Computed values

uncovered (110) face of tungsten, surface W atom (bonded to 10 W, and to N and C of the adsorbate; 0.1 Å above the adsorbate-free surface's top heavy atom) beside reacted SiH2(NEt2)2 (split into C8H21N2Si (on W) and H (on W)), at a coverage of 0.67/nm² by PBEsol ΔSCF on r²SCAN+rVV10 geometries (remark: its lab check passed, but had no case like this; other products may be lower) => binding energy of the W 4f7/2 photoemission line (zero at the Fermi level, calibrated using one measured line) 31.41 eV, W 4f7/2 chemical shift referenced to the substrate's own W 4f7/2 line 0.02 eV
α-cristobalite SiO2(101) with 4.9 single silanols per nm², W atom (bonded to 2 O and 2 Cl, and to O of the surface) of intact adsorbed WO2Cl2, coverage 0.61 per nm² by PBEsol ΔSCF on r²SCAN+rVV10 geometries (remark: its lab check passed, but had no case like this; its calibration, in a metal, may not carry over; less sure for a transition metal in a compound) => binding energy Eb of the tungsten 4f7/2 level with respect to the vacuum level of the surface without adsorbates (calibrated to one measured line) 41.20 eV